| crystal | functional | remark | adatom adsorption energy E_ads (gas-phase atom as zero, negative if bound) [eV] |
|---|---|---|---|
| one adsorbed Re atom on the bare (101̄0) surface of GaN | r²SCAN+rVV10 | this method missed its lab check on metal adatoms; a lower site may have been missed; the adatom is metastable, as it's lower once it enters or rearranges the surface | -3.261 |